DFT results

Q: What does DFT-r2SCAN give for an In atom (bonded to 6 O; to 5 O without the defect; 3.99 Å from the defect) at an O vacancy (charge +2; the missing O was bonded to 2 In and 2 Zn; nearest metals In at 2.0 Å, Zn at 2.5 Å, In at 2.6 Å, Zn at 3.1 Å and Zn at 3.3 Å) in reduced-density amorphous InGaZnO$_{4}$ (ρ = 5.53 g cm⁻³) (remark: such values missed their lab check, which had only other elements; a learned potential made the glass; includes a lasting rearrangement of the glass)?
A: The quadrupole coupling C_Q of ¹¹⁵In is 197 MHz and the field-gradient asymmetry η is 0.85.